{"formula": "Ga4PAs3", "sg": "Amm2", "case": "neutral As vacancy (site 1 of 2), under -1.5% of biaxial strain in the (001) plane, 48-atom cell, from the pure elements", "xc": "PBEsol+D3(BJ)", "remark": "doubtful: it includes the strain energy of another functional's geometry", "defect formation energy [eV]": 2.9}
{"formula": "GeSi3O8", "sg": "C2", "case": "neutral vacant silicon site (site 2 of 2), 24-atom cell, μ_i = μ_i(pure element)", "xc": "SevenNet-l3i5 (machine-learned potential)", "defect formation energy [eV]": 15.8}
{"formula": "ThCu2H2", "sg": "P6/mmm", "case": "neutral vacant copper site, 30-atom cell, μ_i = μ_i(pure element)", "xc": "DFT (r2SCAN)", "defect formation energy [eV]": 0.6}
{"formula": "Ga5BAs6", "sg": "Pmm2", "case": "neutral As vacancy (site 1 of 4), 24-atom cell, from the pure elements", "xc": "LAK", "remark": "doubtful: it includes the strain energy of another functional's geometry", "defect formation energy [eV]": 3.7}
{"formula": "ZrTiNbN3", "sg": "I4mm", "case": "neutral vacant nitrogen site (next to 4 Nb, 1 Ti and 1 Zr), -1% biaxial (001) strain, 30-atom supercell, elemental reference states", "xc": "DFT (PBE)", "defect formation energy [eV]": 1.8}
{"formula": "Mg3NP", "sg": "Pnma", "case": "neutral hydrogen at an interstitial site, 40-atom cell, μ_i = μ_i(pure element)", "xc": "DFT (r2SCAN)", "remark": "doubtful: it includes the strain energy of another functional's geometry", "defect formation energy [eV]": 1.7}
{"formula": "ZrSnTe4", "sg": "P3m1", "case": "neutral oxygen at an interstitial site, 24-atom cell, μ_i = μ_i(pure element)", "xc": "PBE+D3(BJ)", "defect formation energy [eV]": -2.7}
{"formula": "Al6PAs4Sb", "sg": "P3m1", "case": "neutral phosphorus-on-antimony antisite defect, 48-atom cell, μ_i = μ_i(pure element)", "xc": "DFT (PBEsol)", "remark": "doubtful: it includes the strain energy of another functional's geometry", "defect formation energy [eV]": -1.0}
{"formula": "In5AlAs6", "sg": "Cm", "case": "neutral As-on-In antisite (site 1 of 5), 36-atom cell, from the pure elements", "xc": "PET-OMAD-S+D3(BJ) (machine-learned potential)", "defect formation energy [eV]": 1.5}
{"formula": "Ag4In2SnSb", "sg": "Pmm2", "case": "neutral antimony-on-tin antisite defect, 32-atom cell, μ_i = μ_i(pure element)", "xc": "r²SCAN+rVV10", "remark": "doubtful: it includes the strain energy of another functional's geometry", "defect formation energy [eV]": 0.0}
{"formula": "TiCuAl4", "sg": "I-4m2", "case": "neutral Cu vacancy, 24-atom cell, from the pure elements", "xc": "DFT (PBEsol)", "remark": "doubtful: it includes the strain energy of another functional's geometry", "defect formation energy [eV]": 1.1}
{"formula": "SnWS2TeSe", "sg": "P3m1", "case": "neutral vacant selenium site, 24-atom cell, μ_i = μ_i(pure element)", "xc": "DFT (r2SCAN)", "remark": "doubtful: it includes the strain energy of another functional's geometry", "defect formation energy [eV]": 0.8}